DFT results

When O_i near the SiO₂/4H-SiC(112̄0) interface (7.4 Å into 4H-SiC from interface 2, bonded to 1 C + 2 Si at charge +2 and to 4 Si at charge -2) is calculated with HISS (remark: one site in one model; shallow levels aren't counted; its depth differs with its charge), the lowest-formation-energy charge state with the Fermi level at the valence band edge of 4H-SiC is 1 e and the q at EF = E_CBM (4H-SiC) is -2 e.